{"compound": "AgCoPO4", "space_group": "Pnma", "method": "the RPA on the spins' coupling (on r2SCAN+U's orbitals)", "energy of antiparallel relative to parallel spins in the random phase approximation [meV per magnetic atom]": -6, "single-anion-mediated magnetic coupling from the RPA [meV]": -1.4}